LAK on r²SCAN geometries gives an O atom (bonded to 2 In and 2 Zn; 3.22 Å from the defect) at an O vacancy (charge +2; the missing O was bonded to 3 In and 1 Zn; nearest metals In at 2.3 Å, In at 2.3 Å, In at 2.4 Å, Zn at 2.8 Å and Zn at 3.3 Å) in amorphous In-Ga-Zn oxide (In:Ga:Zn = 2:1:3) (remark: such values missed their lab check; a learned potential made the glass; the sign means little, as η is near 1) a quadrupole coupling C_Q of ¹⁷O of -1.09 MHz.
hybrid DFT (HSE06) predicts that F on O's site next to a vacancy of O in alpha-Al2O3 [R-3c] (net spin 0 μB at charge +1 and 1 μB at charge 0, in a metastable form at charge +1) (remark: such energies were too low in their lab check) has a vertical photoionization energy (electron release from charge 0) of 3.14 eV and a vertical emission energy if radiative (hole capture at charge 0) of 4.97 eV.
DFT (PBEsol) gives the band of the bend of GeH bonded to three Ge (8 modes per cell) at the reacting site before the step S-H* + HfCl4 → S-HfCl3* + HCl on fully passivated Ge(100)-2×1 with one SH on each dimer atom along one side of the row and one H on each along the other (supercell cross-section 1.3 nm²) a harmonic wavenumber (intensity-weighted mean) of 520 cm-1.
RPBE on rescaled rev-vdW-DF2 geometries predicts that subsurface interstitial F beneath the ferromagnetic Ni(111) surface (adsorbate density 10.5 F nm⁻² (5/cell), lowest-energy subsurface position of the weakest-bound atom for depths down to 2.15 Å, remaining adsorbates on the surface) (remark: the same calculation in rev-vdW-DF2 missed its lab check on pure metals) has an energy relative to F on the surface of 3.14 eV.
LAK on r²SCAN geometries predicts that an O atom (bonded to 2 Ga and 1 Zn; 3.17 Å from the defect) at an O vacancy holding one H (charge +1; as H on metal; the missing O was bonded to 2 Ga and 1 Zn; nearest metals Ga at 1.8 Å, Zn at 2.0 Å, Ga at 3.1 Å, Ga at 3.5 Å and Zn at 3.6 Å) in Ga-Zn-O in the amorphous phase (Ga:Zn at. ratio 1:1) (remark: such values missed their lab check; a learned potential made the glass) has a quadrupole coupling C_Q of ¹⁷O of 4.36 MHz.
DFT (r2SCAN) gives the H-Ca pair (H_i–Ca_Al) in aluminium nitride (AlN) (charge 0, Cs symmetry, local vibrational mode: the 3rd highest of 3, a bend or wag of H across its bond to N) a share of the mode's kinetic energy (on the defect's H) of 0.85, a share of the mode's kinetic energy (on an N 1.02 Å from the defect's H) of 0.04 and an angle of the motion from the c axis (for the defect's H) of 89 degrees.
PBEsol ΔSCF on r²SCAN+rVV10 geometries gives a surface O atom (bonded to H and Si, and to Co of the adsorbate; donating an H bond to O; 0.3 Å below the adsorbate-free surface's top heavy atom) beside the adsorbed product of the step Co(CO)3(NO) → Co(CO)2(NO)* + CO on α-cristobalite SiO2 (101) with silanol number αOH = 4.9 nm⁻² (single silanols) (surface coverage 0.61 nm⁻²) (remark: its lab check passed, but had no case like this; the product may have lower forms) a core-level O 1s binding energy (from the vacuum level of the adsorbate-free surface, calibrated to one measured line) of 539.03 eV and a core-level O 1s binding-energy shift (relative to the substrate's own line) of 1.09 eV.
rev-vdW-DF2 predicts that MoI4 on the (110) surface of molybdenum precovered with 10.7 CO species per nm² (cell cross-section 1.12 nm^2) (remark: an adsorbed state may be short-lived; it may split as it lands; a ligand has nearly left the adsorbed molecule) has a shortest bond from adsorbate I to surface Mo of 2.83 Å and a longest Mo-I bond length within the adsorbate of 3.25 Å.
transition-state theory on HSE06-D3(BJ)//r²SCAN+rVV10 predicts that the reaction O-H* + ZnCl2 → O-ZnCl* + HCl (first ligand exchange) on (-111) surface of monoclinic HfO2, hydroxylated with 2.3 terminal and 2.3 bridging OH per nm² (slab area 1.31 nm² per cell) (remark: r2SCAN+rVV10 missed its lab check on barriers; the products lie above the transition state) has a log10 of the rate constant of crossing the barrier in s⁻¹ (from the adsorbed state, 100 °C) of -17.5, a log10 of the rate constant of crossing the barrier in s⁻¹ (from the adsorbed state, 200 °C) of -10.9, a log10 of the rate constant of crossing the barrier in s⁻¹ (from the adsorbed state, 300 °C) of -6.6 and a log10 of the rate constant of crossing the barrier in s⁻¹ (from the adsorbed state, 400 °C) of -3.6.
optB86b-vdW on r²SCAN geometries predicts that Y diffusion via vacancies in tantalum mononitride (TaN) [P-6m2] (substitutional on the Ta site, paired with a Ta vacancy, chemical potentials limited by the elemental phases or spontaneous vacancy formation, competing compounds neglected) (remark: the same calculation in r2SCAN missed its lab check; diffusion in real samples may be far faster) has an activation energy of diffusion with equilibrium vacancies (Ta-rich) of 6.63 eV and an activation energy of diffusion with equilibrium vacancies (N-rich) of 3.96 eV.
DFT (r2SCAN) gives an O atom (bonded to 4 In; to 3 In and 1 Zn without the defect; 2.38 Å from the defect) at an O vacancy holding one H (charge -1; as H on metal; the missing O was bonded to 3 In and 1 Zn; nearest metals Zn at 1.7 Å, In at 1.9 Å, In at 2.7 Å, Zn at 3.1 Å and In at 3.2 Å) in amorphous In-Ga-Zn oxide (In:Ga:Zn = 5:1:6) (remark: not checked against measurements; a learned potential made the glass; metals trap two of the electrons, and in HSE06 such forms are almost never as stable as charge +1; without the cell's charged background, about 0.2 eV higher per unit of positive charge; with the core hole its sign may differ) an initial-state O 1s binding-energy shift (relative to its element's mean in the defect-free film) of 0.32 eV and an initial-state O 1s binding-energy shift (relative to the same atom without the defect) of 0.08 eV.
ωB97M-V//r²SCAN+rVV10 predicts that O2 adsorbed on amorphous Si3N4 with 4.3 F and 4.3 NH per nm² (coverage 0.86 per nm², reacted: split into O (on N) and O (on Si), 1 O-O bond opened) (remark: not checked against measurements; one small patch, and a learned potential made the glass; the surface is metastable, as it has a lower form; other products may be lower) has a reactive adsorption energy from the gas (negative if exothermic) of -0.14 eV.
r²SCAN+rVV10 on r²SCAN geometries gives Co_i in amorphous MgSiO3 (total charge 0, sample mean over the set of cells) (remark: not checked against measurements; a learned potential made the glass) a barrier to migrate 10 Å from its lowest site of 1.43 eV.
DFT (r2SCAN) predicts that a missing W atom (V_W) in tungsten silicide (WSi2) [I4/mmm] (remark: not checked against measurements; uses lower magnetic states in which it wasn't relaxed) has a migration volume (in the basal plane) of 4.9 Å³, a Vineyard attempt frequency (in the basal plane) of 360 THz and a magnitude of the saddle's imaginary frequency (in the basal plane) of 3.4 THz.
hybrid DFT (HSE06) gives a Bi dopant on a Zn site (Bi_Zn) in MgZn3Se4 [P-43m] (ordered alloy) (remark: spin-orbit coupling matters here, and is left out; a lower state may be missing; a charge may not be stable; the host's gap may be too narrow) a transition level above valence band (0/-1) of 2.60 eV and a transition level below conduction band (0/-1) of 0.04 eV.
DFT (r2SCAN) predicts that a Zn atom (bonded to 4 O; 2.74 Å from the defect) at interstitial H (charge +1; as a hydroxyl; nearest metals Zn at 2.2 Å, Zn at 2.4 Å, Zn at 2.4 Å, Zn at 2.7 Å and In at 2.7 Å) in In-Zn-O in the amorphous phase (In:Zn at. ratio 1:5) (remark: such values missed their lab check; a learned potential made the glass; includes a lasting rearrangement of the glass) has a quadrupole coupling C_Q of ⁶⁷Zn of 10.5 MHz and a field-gradient asymmetry η of 0.74.
DFT (r2SCAN) predicts that an O atom (bonded to 3 In and 1 Zn; 2.70 Å from the defect) at an O vacancy with one H 2.7 Å away (charge -1; as H on metal; the missing O was bonded to 1 In and 3 Zn; the metals nearest to the vacant site are In at 1.4 Å, Zn at 2.2 Å, Zn at 2.4 Å, Zn at 3.0 Å and In at 3.2 Å) in a-InGaZnO4 (remark: not checked against measurements; a learned potential made the glass; metals trap two of the electrons, and in HSE06 such forms are almost never as stable as charge +1; includes a lasting rearrangement of the glass; without the cell's charged background, about 0.2 eV higher per unit of positive charge; with the core hole its sign may differ) has an initial-state O 1s binding-energy shift (relative to its element's mean in the defect-free film) of 0.15 eV and an initial-state O 1s binding-energy shift (relative to the same atom without the defect) of -0.14 eV.
hybrid DFT (HSE06) gives a germanium vacancy near the interface of HfO2/SiO2 on Si0.75Ge0.25(001) coherently strained to Si (3.1 Å into the Si0.75Ge0.25 from interface 4, the lower (001) face of Si0.75Ge0.25 against SiO2, site bonded to 2 Ge + 2 Si) (remark: one site in one model) a net spin moment (charge state 0) of 0.00 μB and a shortest distance across the vacancy, Si-Ge (charge state 0) of 2.71 Å.
DFT (r2SCAN) gives an O atom (bonded to 3 Ga; 3.80 Å from the defect) at an O vacancy (charge 0; the missing O was bonded to 3 Ga; nearest metals Ga at 1.6 Å, Ga at 1.6 Å, Ga at 2.9 Å, Zn at 3.7 Å and Ga at 3.7 Å) in Ga-Zn-O in the amorphous phase (Ga:Zn at. ratio 5:1) (remark: not checked against measurements; a learned potential made the glass; with the core hole its sign may differ) an initial-state O 1s binding-energy shift (relative to its element's mean in the defect-free film) of 0.12 eV and an initial-state O 1s binding-energy shift (relative to the same atom without the defect) of 0.20 eV.
r²SCAN with HSE06 band edges gives Cl at an interstitial site (Cl_i) in MgZnO2 [Pmc21] (ordered alloy) (remark: a lower state may be missing; a charge may not be stable; the guest may have taken a host atom's site; such peaks were too low in GaN) an emission peak if radiative (hole capture at charge -1) of 1.68 eV.
HSE06 on r²SCAN geometries predicts that a Zn atom (bonded to 4 O at 1.96 to 2.09 Å) in amorphous oxide with a metal composition of In:Ga:Zn = 1:3:6 (pristine structure from quench run 6) (remark: such values missed their lab check; a learned potential made the glass) has a quadrupole coupling C_Q of ⁶⁷Zn of 47.3 MHz.
ωB97M-V//ωB97X-D3(BJ) gives the gas-phase dissociation SeCl(OtBu)⁺ → SeCl⁺ + OtBu (remark: not checked against measurements; the ion is at best metastable) a dissociation energy at 0 K of 3.32 eV.
DD-r²SCAN gives N on O's site in ZrSiO4 [I41/amd] (net spin 1 μB at charge +2 and 0 μB at charge +1, in a metastable form at charge +1) (remark: one charge is never the lowest (negative U); the same atoms are lower as another defect; such values missed their lab check) an emission width at 0 K (electron capture at charge +2) of 0.67 eV and an emission width at 0 K (hole capture at charge +1) of 0.65 eV.
HISS predicts that a-InGaZnO (In:Ga:Zn = 3:1:1) with one O atom replaced by Cl (at an O site with original Zn–O bonds of 2.00 and 2.06 Å and In–O bonds of 2.12 and 2.21 Å) (remark: a learned potential made the glass; not checked against measurements; one site in one model) has a Fermi level, counted upwards from the conduction band minimum, at which the ion takes two electrons and parts into a neutral O vacancy and a distant ion (charge +1) of 0.40 eV.
r²SCAN with half a core hole gives an O atom (neighbours Zn at 1.89 Å (which has 4 O), In at 2.03 Å (5 O), In at 2.17 Å (6 O)) in amorphous In-Ga-Zn oxide (In:Ga:Zn = 2:2:1) (defect-free, quenched sample 6, 1 eV broadening, energy scale calibrated to ZnO's measured peak) (remark: such values missed their lab check; a learned potential made the glass) an onset of the O K-edge absorption (where the cross-section reaches 0.25 Mb) of 531.04 eV, a centroid of the O K-edge absorption (over 528 to 548 eV) of 538.50 eV, a peak energy of the O K-edge absorption (1st of 2 peaks) of 533.1 eV and a peak energy of the O K-edge absorption (2nd of 2 peaks) of 536.5 eV.
RPBE//rev-vdW-DF2 predicts that Al(N(CH3)2)F2 on the Al/Ru-terminated RuAl(110) surface (remark: the same calculation in rev-vdW-DF2 missed its lab check on binding energies) has a harmonic free energy of adsorption at 10 Pa (200 °C) of 0.32 eV, a harmonic free energy of adsorption at 10 Pa (300 °C) of 0.60 eV and a harmonic free energy of adsorption at 10 Pa (400 °C) of 0.88 eV.
B3LYP-D4/C-PCM predicts that the first reaction intermediate formed when the HF2⁻ ion cleaves the Sc-O bond of ScF2(H2O)-OSc(OH)2(H2O) (a model cluster for Sc2O3) in aqueous solution (3 further explicit waters, etchant at 1 mol/L, a path on which the metal first binds the new group; at this point: with the bond whole and a new group other than water on the metal) has a Sc-O distance (bond to the leaving group) of 2.123 Å.
HISS gives an oxygen vacancy close to the interface between SiO2 and the polar faces of 4H-SiC (model 3) (5.3 Å from interface 1 on the amorphous SiO2 side, Si-face (0001) 4H-SiC/SiO2 interface, bonded to 2 Si atoms) (remark: one site in one model; not converged with the cell's size; the same calculation in HSE06 missed its lab check) a transition level above valence band of 4H-SiC (+2/0) of 1.42 eV.
r²SCAN-D4//ωB97X-D3(BJ) gives an intermediate in the gas-phase exchange of ligands between Ta(CH3O)5 and Al(CH3)3 to give Ta(CH3O)4(CH3) and Al(CH3O)(CH3)2 (spin singlet, original and newly formed bonds coexisting) (remark: not checked against measurements) an enthalpy at 298 K relative to the separated reactants of -125.0 kJ/mol.
ωB97X-D3(BJ) predicts that SiHCl2NH2 + NH3 → SiHCl(NH2)2 + HCl (gas-phase protonolysis) has a Si-N distance (new bond in the first product) of 1.70 Å, a Si-N Mayer bond order (new bond in the first product) of 1.23, a Hirshfeld charge on the Si in the first product of 0.41 e, a H-Cl distance (new bond in the second product) of 1.28 Å and a H-Cl Mayer bond order (new bond in the second product) of 0.99.
r²SCAN+rVV10 gives one Xe atom in amorphous GeSe2 (at one cell's bottleneck, in a ring of 10 Ge and 10 Se atoms, centred 2.48 Å from the nearest atom of the undisturbed glass, closest contact Xe to Se 3.20 Å) (remark: a learned potential made the glass; the top is approximate, as no saddle converged) a length of the hop over the barrier of 6.3 Å, a largest net move of an atom of the glass in the hop over the barrier of 0.7 Å, a barrier of that single hop from its shallower side (at coarser settings) of 0.96 eV and a barrier of that single hop from its deeper side (at coarser settings) of 1.06 eV.
LAK on r²SCAN geometries predicts that an O atom (bonded to 1 In and 2 Ga; 3.99 Å from the defect) at an O vacancy holding one H (charge +1; as H on metal; the missing O was bonded to 2 In and 2 Ga; nearest metals Ga at 1.9 Å, In at 2.1 Å, In at 2.3 Å, Ga at 2.5 Å and Ga at 3.7 Å) in In-Ga-O in the amorphous phase (In:Ga at. ratio 1:2) (remark: such values missed their lab check; a learned potential made the glass; the structure isn't a minimum in HSE06) has a quadrupole coupling C_Q of ¹⁷O of 5.78 MHz.